First-principles data

KHgZnF6 (F-43m) by r2SCAN -> volume 15.8 Å³/atom
tetragonal In2MgP4Si (I-42m), carriers: electrons by PBEsol, with HSE06's band energies -> acoustic phonons' share of the electrons' resistance, to the nearest 5% 5 %, electrons' density-of-states mass on HSE06's bands 0.41 mₑ